{"compound": "H-terminated Si(110)", "system": "reaction SiHCl3(g) + H* → SiHCl2* + HCl(g) (exchange with a surface group; the two bonds swap partners) at a surface Si atom, 1.25 nm² surface cell", "method": "transition-state theory on r2SCAN+rVV10", "remark": "not checked against measurements", "log10(rate/s⁻¹) per free site from the gas at 1 Torr, 400 °C": -14.8, "log10(rate/s⁻¹) per free site from the gas at 1 Torr, 600 °C": -10.9, "log10(rate/s⁻¹) per free site from the gas at 1 Torr, 800 °C": -8.4, "log10(rate/s⁻¹) per free site from the gas at 1 Torr, 1000 °C": -6.6, "log k (base 10, s⁻¹) referenced to the adsorbed state, T = 400 °C": -5.5, "log k (base 10, s⁻¹) referenced to the adsorbed state, T = 600 °C": -1.3}
{"compound": "chlorinated (1̄11) facet of m-HfO₂ carrying 9.2 Cl per square nanometre", "system": "ligand transfer Cl* + Al(CH3)3 → CH3* + AlCl(CH3)2, which hands CH3 to a top Hf atom (originally bonded to 4 O and 3 Cl), 1.31 nm² surface cell", "method": "transition-state theory on rev-vdW-DF2//r2SCAN+rVV10", "remark": "r2SCAN+rVV10 missed its lab check on barriers; a lower path may exist; includes the strain of a crowded layer", "log10(rate/s⁻¹) per free site, from the gas at 1 Torr and 150 °C": -11.6, "log10(rate/s⁻¹) per free site, from the gas at 1 Torr and 250 °C": -9.6, "log10(rate/s⁻¹) per free site, from the gas at 1 Torr and 350 °C": -8.2, "common logarithm of the elementary-step rate constant in s⁻¹ at 150 °C, referenced to the adsorbed state": -4.8, "common logarithm of the elementary-step rate constant in s⁻¹ at 250 °C, referenced to the adsorbed state": -1.8, "common logarithm of the elementary-step rate constant in s⁻¹ at 350 °C, referenced to the adsorbed state": 0.2}
{"compound": "otherwise hydrogen-terminated Ge(001) 2x1 surface", "system": "reaction SbH3(g) → SbH2* + H* (dissociative adsorption) at the two atoms of one dimer (bare Ge and bare Ge), 2.56 nm² surface cell", "method": "transition-state theory on HSE06-D3(BJ)//r2SCAN+rVV10 with a ωB97M-V cluster correction", "remark": "r2SCAN+rVV10 missed its lab check on barriers", "log10(rate/s⁻¹) per free site from the gas at 1 Torr, 300 °C": 2.4, "log10(rate/s⁻¹) per free site from the gas at 1 Torr, 400 °C": 2.4, "log10(rate/s⁻¹) per free site from the gas at 1 Torr, 500 °C": 2.3, "log k (base 10, s⁻¹) referenced to the adsorbed state, T = 300 °C": 5.7, "log k (base 10, s⁻¹) referenced to the adsorbed state, T = 400 °C": 6.6, "log k (base 10, s⁻¹) referenced to the adsorbed state, T = 500 °C": 7.3}
{"compound": "α-quartz SiO₂(0001) at a coverage of 9.7 F nm⁻²", "system": "etch step (*O)2SiF2 + H2O(g) → (*O)SiF2(OH) + *OH (H2O breaking the Si-O back bond), 1.44 nm² surface cell", "method": "transition-state theory on rev-vdW-DF2//r2SCAN+rVV10", "remark": "r2SCAN+rVV10 missed its lab check on barriers; a higher saddle may lie on the way", "log10(r/s⁻¹) for barrier crossing per vacant site from the gas at 1 Torr and 25 °C": -10.9, "log10(r/s⁻¹) for barrier crossing per vacant site from the gas at 1 Torr and 250 °C": -5.4, "log10(r/s⁻¹) for barrier crossing per vacant site from the gas at 1 Torr and 600 °C": -2.4, "decadic logarithm of the barrier-crossing rate constant in s⁻¹ from the adsorbed state at 25 °C": -5.1, "decadic logarithm of the barrier-crossing rate constant in s⁻¹ from the adsorbed state at 250 °C": 1.8}
{"compound": "hydrogen-covered Si₀.₇₅Ge₀.₂₅ (001) surface with 2×1 periodicity, apart from the reaction site, with in-plane lattice constrained to silicon (ε = −1.0%)", "system": "reaction Ge2H6(g) → GeH3* + GeH3* (dissociative adsorption) at the two atoms of one dimer (bare Ge and bare Ge), 2.36 nm² surface cell", "method": "transition-state theory on HSE06-D3(BJ)//r2SCAN+rVV10 with a ωB97M-V cluster correction", "remark": "r2SCAN+rVV10 missed its lab check on barriers; one random arrangement of the alloy", "log10(rate/s⁻¹) per free site from the gas at 1 Torr, 400 °C": -2.2, "log10(rate/s⁻¹) per free site from the gas at 1 Torr, 600 °C": -1.2, "log10(rate/s⁻¹) per free site from the gas at 1 Torr, 800 °C": -0.6, "log10(rate/s⁻¹) per free site from the gas at 1 Torr, 1000 °C": -0.1, "log k (base 10, s⁻¹) referenced to the adsorbed state, T = 400 °C": 4.5, "log k (base 10, s⁻¹) referenced to the adsorbed state, T = 600 °C": 6.3}
{"compound": "Si(001)-(2×1):H with one Sn atom immediately below the reaction site, which is itself not part of the H coverage", "system": "reaction SiHCl3(g) → SiHCl2* + Cl* (dissociative adsorption) at the two atoms of one dimer (bare Si and bare Si), 2.36 nm² surface cell", "method": "transition-state theory on rev-vdW-DF2//r2SCAN+rVV10", "remark": "r2SCAN+rVV10 missed its lab check on barriers", "log10(rate/s⁻¹) per free site from the gas at 1 Torr, 400 °C": 1.9, "log10(rate/s⁻¹) per free site from the gas at 1 Torr, 600 °C": 1.8, "log10(rate/s⁻¹) per free site from the gas at 1 Torr, 800 °C": 1.8, "log10(rate/s⁻¹) per free site from the gas at 1 Torr, 1000 °C": 1.8, "log k (base 10, s⁻¹) referenced to the adsorbed state, T = 400 °C": 10.2, "log k (base 10, s⁻¹) referenced to the adsorbed state, T = 600 °C": 10.6}
{"compound": "bare (111)-oriented bixbyite In₂O₃ surface", "system": "etch step CH3Cl(g) → CH3 (on 1 O) + Cl (on 2 In) (CH3Cl breaking its C-Cl bond), 1.78 nm² surface cell", "method": "transition-state theory on r2SCAN+rVV10", "remark": "not checked against measurements", "log10(r/s⁻¹) for barrier crossing per vacant site from the gas at 1 Torr and 250 °C": -5.3, "log10(r/s⁻¹) for barrier crossing per vacant site from the gas at 1 Torr and 600 °C": -2.2, "decadic logarithm of the barrier-crossing rate constant in s⁻¹ from the adsorbed state at 25 °C": -13.5, "decadic logarithm of the barrier-crossing rate constant in s⁻¹ from the adsorbed state at 250 °C": -2.4, "decadic logarithm of the barrier-crossing rate constant in s⁻¹ from the adsorbed state at 600 °C": 3.5}
{"compound": "clean InN(0001)-2×2 with In adatoms", "system": "reaction H2(g) → H* + H* (dissociative adsorption; H goes to the In adatom and H to the In rest atom) at an adatom and the nearest rest atom (bare In and bare In), 1.30 nm² cell", "method": "transition-state theory on rev-vdW-DF2//r2SCAN+rVV10", "remark": "r2SCAN+rVV10 missed its lab check on barriers; its electronic state is in doubt; the path was followed in a higher electronic state", "log10(rate/s⁻¹) per free site from the gas at 1 Torr, 400 °C": 0.1, "log10(rate/s⁻¹) per free site from the gas at 1 Torr, 550 °C": 0.7, "log10(rate/s⁻¹) per free site from the gas at 1 Torr, 700 °C": 1.2}